Computed values

rev-vdW-DF2 gives SnCdS2 (No. 99) (constrained to the SnMgS2 lattice) a density of states within about 0.2 eV of the Fermi energy of 0.106 states/eV per atom.
DFT-PBEsol gives In2PBi (No. 160) (uniaxial strain ε = -2.4% along [11-20]) a density of states within about 0.2 eV of the Fermi energy of 0.168 states/eV per atom, an average band velocity magnitude at E_F of 4.157 10⁵ m/s, a strain energy E_s of 2.221 meV atom⁻¹ and a uniaxial normal stress (compression negative) of -0.970 GPa.
DFT-PBE gives Fe4N (Pm-3m) a density of states within about 0.2 eV of the Fermi energy of 0.976 states/eV per atom, a spin polarisation in the vicinity of the Fermi level of -59.27 % and a maximum local spin moment of 2.940 μB. Experiment gives it an ordered moment of 2.98 μB (fcc, for Fe, 300 K, one of two Fe sublattices).
DFT-PBE predicts that cubic ZrC has a density of states within about 0.2 eV of the Fermi energy of 0.151 states/eV per atom and an average band velocity magnitude at E_F of 5.637 10⁵ m/s.